Task: estimate the r²SCAN result for tetragonal Sc₄Ni₂In₃Si (I4/mmm, #139).
Answer: formation energy from the elements -0.36 eV atom⁻¹

Q: What does r²SCAN give for FeB-type MnB (Pnma)?
A: The G is 194 GPa and the E is 471 GPa.

Q: What does r2SCAN+U give for Cu5MnO4 (C2/m)?
A: The mass density is 6.01 g/cm³ and the E_compound − E_competing phases is 53 meV atom⁻¹.

Task: estimate the r²SCAN result for LuCuZnAs2 (P3m1).
Answer: cell volume per atom 18.9 Å^3/atom

Q: What does HSE give for rhombohedral K₄Ag₃SnF₁₄ (R-3m, #166)?
A: The calculated E_gap is 2.25 eV.

Q: What does PBEsol+DMFT at 600 K with a fixed double counting give for rhombohedral Ti₄Mo₂Fe₇ (R-3m, #166) (double counting: fixed, bands: pbesol, kelvin: 600)?
A: The proportion of states on the magnetic ions at the poorer edge of the DMFT band gap, defined as 0 if the gap is absent or set by a broad band is 0.00 %.

Q: What does an optimally tuned hybrid with spin-orbit coupling give for trigonal K₄(SeS)(CO₃) (P3m1, #156)?
A: The calculated E_gap is 4.93 eV.

Task: estimate the r2SCAN+rVV10 result for cubic CoSe (F-43m, #216).
Answer: largest atom-resolved magnetic moment 2.21 Bohr magnetons, volume magnetization μ_0M 0.00 T and energetic preference for ferromagnetism over the lowest-lying alternative ordering -204.7 meV per magnetic atom